hybrid DFT (HSE06) gives C on Hf's site near the interface of monoclinic HfO2(001) on amorphous SiO2 (0.4 Å into the monoclinic HfO2 from interface 2, at a site bonded to 7 O) (remark: one site in one model; a metastable level; includes a wider rearrangement of the stack; this method missed its lab check) an E_opt(+1→0) above the valence-band top of monoclinic HfO₂ of 2.56 eV, a relaxation energy after the vertical transition from charge +1 to 0 of 1.54 eV, an E_opt(0→+1) above the valence-band top of monoclinic HfO₂ of 0.12 eV, a relaxation energy after the vertical transition from charge 0 to +1 of 0.90 eV and a ΔQ (+1/0) of 3.1 amu^½ Å.